{"formula": "Ga5CuTe8(001) slab", "sg": "No. 111", "xc": "the study of adsorption in HSE06 (starting from r2SCAN+rVV10's structures)", "adsorption energy of CO by HSE06 [eV]": -0.51}
{"formula": "ordered PtI1.5Cl0.5(100) slab", "sg": "No. 4", "xc": "the study of adsorption in HSE06 (starting from r2SCAN's structures)", "adsorption energy of CO by HSE06 [eV]": -0.01}
{"formula": "Ga5CuSe8(001) slab", "sg": "No. 111", "xc": "the study of adsorption in HSE06 (starting from r2SCAN+rVV10's structures)", "adsorption energy of CO by HSE06 [eV]": -0.55}
{"formula": "NdSBr(100) slab", "sg": "No. 14", "xc": "the study of adsorption in HSE06 (starting from PBEsol's structures)", "adsorption energy of CO by HSE06 [eV]": -0.31}